DFT results

* CrP4 (C2/c): PBEsol G 109 GPa, Young's modulus of elasticity 259 GPa
* Au2TiAl (Fm-3m), (110) surface: BEEF-vdW, on RPBE's structures H adsorption energy (BEEF-vdW) -0.22 eV, CO adsorption energy (BEEF-vdW) -1.46 eV, BEEF-vdW adsorption energy of H relative to that of CO 1.24 eV
* LiAl3As2Te2 (P-4m2): r2SCAN cell volume per atom 26.1 Å³ per atom
* Lu2Co3Al (R-3m), (01-15) slab: r2SCAN work function φ 3.62 eV
* 2H-CuAlO2: r²SCAN+rVV10 electron effective mass for density of states calculations 0.88 m_e, DOS effective mass md* for holes 26.00 m_e, minimum interband spacing to the next-higher band over near-edge electron states 1.30 eV, electron effective mass in the lightest direction 0.40 m_e, largest principal value of the conduction-band effective mass tensor 1.37 m_e, abs(Ec↑ − Ec↓) 0.00 eV
* chalcopyrite AgInTe2: G₀W₀@r²SCAN, before the exciton calculated G0W0 band gap without excitonic effects 0.96 eV
* Cu7RuV8O32 (P1): r²SCAN+U+rVV10 (remark: the magnetic order is undecided) net spin moment 0.10 μB/atom
* Zr3NbN4 (Pm-3m), (310) slab: r2SCAN surface energy γ 1.95 J/m²
* Zr35Ti36NbAl36 (R-3m): r2SCAN cell volume per atom 18.5 Å³ per atom
* La3Au4In7 (C2/m): r2SCAN formation energy from the elements -0.69 eV atom⁻¹
* U2Al (C2/m): r2SCAN max. atomic moment 0.39 Bohr magnetons, magnetization 0.00 T, absolute spin polarisation at the Fermi level 0.00 %, energy by which FM order is favored over the best competing order -6 meV per magnetic atom
* Ta3GaC (Cmcm), (010) slab, slab: large: the study of adsorption in BEEF-vdW (on RPBE's structures) standard deviation σ_BEEF of the binding energy of adsorbed CO 0.31 eV
* DyCu5Ga7 (Imm2): r2SCAN (remark: 4f moments left out) net spin moment 0.00 μB/atom
* RhO2 (P42/mnm): r2SCAN contribution of {001} to the surface area of the equilibrium crystal shape (ECS) 0.0 %
* Cs2Cd3Te4 (Ibam): HSE06 calculated direct band gap 2.49 eV, calculated band gap with SOC 2.24 eV [measured: band gap = 2.45 eV (direct), band gap = 2.45 eV (single crystal, direct, undoped)]
* Sm4O4Se3 (Amm2): r²SCAN+rVV10 (remark: 4f moments left out) net spin moment 0.00 μB/atom
* CuMg2GaS4 (Pmn2_1): r2SCAN formation energy from the elements -1.16 eV atom⁻¹
* inverse spinel MgIn2O4 (Imma): r2SCAN formation energy from the elements -2.14 eV atom⁻¹
* ordered Zr0.8Ti0.2N (I4/m): r2SCAN formation energy from the elements -1.91 eV atom⁻¹
* Sn2As2Te5 (P-3m1): vdW-DF-cx formation energy from the elements -0.12 eV atom⁻¹
* Ca2NbO4 (Pbam): r²SCAN+rVV10 bulk modulus K 137 GPa
* CaPdSi (P21/c): revTPSS net spin moment 0.00 μB/atom
* HgMnAl4Se8 (P-4): r2SCAN max. atomic moment 4.34 Bohr magnetons, magnetization 0.00 T, energy by which FM order is favored over the best competing order -3 meV per magnetic atom
* Ba3Pt8Tl (R3m), (01-15) slab: PBEsol surface energy γ 1.15 J/m²
* NiIn18Mo2O36 (P1): r²SCANh calculated energy band gap 1.72 eV
* Ga4GeSb2Te (I-4): r²SCAN+rVV10 formation energy from the elements -0.21 eV atom⁻¹
* beta-LuAlB4, (111) slab: r²SCAN+rVV10 surface energy γ 2.45 J/m²
* Th3Ni3Ge4 (I-43d): r2SCAN calculated energy band gap 0.00 eV
* Sc2Rh3In (P-3m1): r2SCAN average energy of a set of vacancies 1.55 eV
* Zn2Al2S5 (C2): r2SCAN G 32 GPa, Young's modulus of elasticity 81 GPa
* Sc3TiO6 (R-3), (0001) surface: r2SCAN (remark: on (0001), next to Ti) r2SCAN dissociative adsorption energy of H2 (adjacent fragments) -1.02 eV
* Sr3Pt2Zn (Pnma): r2SCAN net spin moment 0.00 μB/atom